crystal & symmetry & functional & direct absorption at 589 nm [per μm] & efficiency of an ideal solar cell 0.5 μm thick by direct absorption [%] \\
\hline
Pt2Cm2O7 & Fd-3m & r2SCAN shifted to the HSE06 gap & 0.00 & 4.7 \\
HfRuZn$_{4}$ & F$\bar{4}$3m & r2SCAN shifted to the HSE06 gap & 37 & 20.1 \\
Cu$_{2}$O & Fd$\bar{3}$m & r2SCAN shifted to the HSE06 gap & 0.00 & 1.3 \\
Fr2PdCl6 & Fm-3m & r2SCAN+rVV10 shifted to the HSE06 gap & 0.00 & 5.0 \\